Calculated properties

Compound  Symmetry  System  Functional  Remark  Emission width at 0 K (hole capture at charge +1) [eV]
monoclinic HfO2  P21/c  interstitial Hf, net spin 0 μB at charge +2 and 1 μB at charge +1  DD-r2SCAN  a lower electronic state was found; the host also self-traps holes; such values missed their lab check  0.46